DFT results

Q: What does r2SCAN meta-GGA give for In₄Sb₃Bi [P-43m] (remark: without LO-TO splitting)?
A: The highest optical phonon frequency at Γ is 168 cm^-1.

Task: estimate the PET-OMat-S (machine-learned potential) result for HfVSi2O7 [C2] (remark: without LO-TO splitting).
Answer: highest optical phonon frequency at Γ 1146 cm^-1

Q: What does AM05 give for CrAl [Pm-3m] (remark: not the ground state; without LO-TO splitting)?
A: The highest optical phonon frequency at Γ is 339 cm^-1.

Task: estimate the HSEsol result for CaZr₂TeO₈ [Cmmm] (+1.5% isotropic strain within the (001) plane) (remark: without LO-TO splitting).
Answer: highest optical phonon frequency at Γ 799 cm^-1